Calculated properties

r2SCAN molecular dynamics predicts that one impact of a neutral 12 eV He atom on bare Si(100), with buckled dimers (p(2×2)) (incident along the normal, on a line that passes 1.79 Å from Si at the top and 0.84 Å from Si 1.4 Å below the top, slab at 0 K, depths below the host's highest atom, negative above it) (remark: one trajectory, not a mean) has a potential energy gain after 0.5 fs of 0.07 eV, a potential energy gain after 3.3 fs of 0.27 eV, a potential energy gain after 6 fs of 0.83 eV, a potential energy gain after 8.9 fs of 1.93 eV, a potential energy gain after 11.9 fs of 3.21 eV and a potential energy gain after 15.2 fs of 4.48 eV.
r2SCAN molecular dynamics predicts that one impact of a neutral 15 eV Ar atom on bare W(110) (incident along the normal, aimed at a point 0.1 Å from the highest W atom, on a line that passes 0.10 Å from W at the top and 1.48 Å from W 2.1 Å below the top, slab at 0 K, depths below the host's highest atom, negative above it) (remark: one trajectory, not a mean) has a potential energy gain after 1.3 fs of -0.03 eV, a potential energy gain after 8.9 fs of -0.03 eV, a potential energy gain after 16.6 fs of 0.08 eV, a potential energy gain after 24.3 fs of 0.88 eV, a potential energy gain after 34.8 fs of 12.02 eV and a potential energy gain after 36.4 fs of 13.02 eV.